Within LDA, Ca2BaC3N6 (C2/m) is found to have an energy of mixing from CaCN2 and BaCN2 in the R-3m structure of 11.93 meV/atom.